Computed values

r2SCAN meta-GGA predicts that Ba3Sr2In4 (space group P-3m1) has a plasma frequency of 2.67 eV, a rms Fermi velocity of 3.81 ×10⁵ m/s, a resistivity times mean free path of 28.7 ×10⁻¹⁶ Ω m², a lowest plasma frequency of 2.47 eV, a highest plasma frequency of 3.03 eV and a resistivity times mean free path along best axis of 25.7 ×10⁻¹⁶ Ω m².
r2SCAN meta-GGA predicts that BaRhZn3 (space group Imma) has a plasma frequency of 3.32 eV, a rms Fermi velocity of 4.89 ×10⁵ m/s, a resistivity times mean free path of 23.3 ×10⁻¹⁶ Ω m², a lowest plasma frequency of 2.86 eV, a highest plasma frequency of 3.89 eV and a resistivity times mean free path along best axis of 17.4 ×10⁻¹⁶ Ω m².
r2SCAN meta-GGA gives Ta4V2C3As3 (space group C2/c) a plasma frequency of 2.35 eV, a rms Fermi velocity of 2.46 ×10⁵ m/s, a resistivity times mean free path of 23.8 ×10⁻¹⁶ Ω m², a lowest plasma frequency of 2.22 eV, a highest plasma frequency of 2.41 eV and a resistivity times mean free path along best axis of 22.3 ×10⁻¹⁶ Ω m².
r2SCAN meta-GGA gives Hf2NiGe (space group P21/m) a plasma frequency of 3.64 eV, a rms Fermi velocity of 3.81 ×10⁵ m/s, a resistivity times mean free path of 14.8 ×10⁻¹⁶ Ω m², a lowest plasma frequency of 2.91 eV, a highest plasma frequency of 4.15 eV and a resistivity times mean free path along best axis of 11.6 ×10⁻¹⁶ Ω m².
r2SCAN meta-GGA gives Y3MgRh4 (space group R-3m) a plasma frequency of 4.94 eV, a rms Fermi velocity of 7.31 ×10⁵ m/s, a resistivity times mean free path of 15.5 ×10⁻¹⁶ Ω m², a lowest plasma frequency of 4.86 eV, a highest plasma frequency of 5.10 eV and a resistivity times mean free path along best axis of 14.5 ×10⁻¹⁶ Ω m².
r2SCAN meta-GGA predicts that Sc3IrGa2 (space group P4/mmm) has a plasma frequency of 3.89 eV, a rms Fermi velocity of 5.15 ×10⁵ m/s, a resistivity times mean free path of 17.2 ×10⁻¹⁶ Ω m², a lowest plasma frequency of 3.41 eV, a highest plasma frequency of 4.10 eV and a resistivity times mean free path along best axis of 15.7 ×10⁻¹⁶ Ω m².
r2SCAN meta-GGA gives V6Cr5Ir (space group Immm) a plasma frequency of 4.67 eV, a rms Fermi velocity of 4.29 ×10⁵ m/s, a resistivity times mean free path of 11.3 ×10⁻¹⁶ Ω m², a lowest plasma frequency of 4.19 eV, a highest plasma frequency of 5.08 eV and a resistivity times mean free path along best axis of 9.70 ×10⁻¹⁶ Ω m².
r2SCAN meta-GGA gives Zr4InPN2 (space group P-6m2) a plasma frequency of 3.00 eV, a rms Fermi velocity of 4.48 ×10⁵ m/s, a resistivity times mean free path of 25.8 ×10⁻¹⁶ Ω m², a lowest plasma frequency of 2.75 eV, a highest plasma frequency of 3.13 eV and a resistivity times mean free path along best axis of 24.5 ×10⁻¹⁶ Ω m².
r2SCAN meta-GGA predicts that La2Rh3CuGe4 (space group P-4m2) has a plasma frequency of 4.20 eV, a rms Fermi velocity of 4.43 ×10⁵ m/s, a resistivity times mean free path of 13.1 ×10⁻¹⁶ Ω m², a lowest plasma frequency of 2.57 eV, a highest plasma frequency of 4.81 eV and a resistivity times mean free path along best axis of 10.0 ×10⁻¹⁶ Ω m².
r2SCAN meta-GGA predicts that YAu4Al3 (space group P4/mmm) has a plasma frequency of 6.01 eV, a rms Fermi velocity of 7.71 ×10⁵ m/s, a resistivity times mean free path of 11.8 ×10⁻¹⁶ Ω m², a lowest plasma frequency of 4.94 eV, a highest plasma frequency of 6.48 eV and a resistivity times mean free path along best axis of 10.7 ×10⁻¹⁶ Ω m².
r2SCAN meta-GGA gives FeNi (space group Fd-3m) a plasma frequency of 6.63 eV, a rms Fermi velocity of 4.88 ×10⁵ m/s, a resistivity times mean free path of 7.30 ×10⁻¹⁶ Ω m² and a spin polarisation of current of 58 %.
r2SCAN+rVV10 gives MgIn5Se8 (space group F-43m) a plasma frequency of 2.76 eV, a rms Fermi velocity of 6.19 ×10⁵ m/s and a resistivity times mean free path of 40.8 ×10⁻¹⁶ Ω m².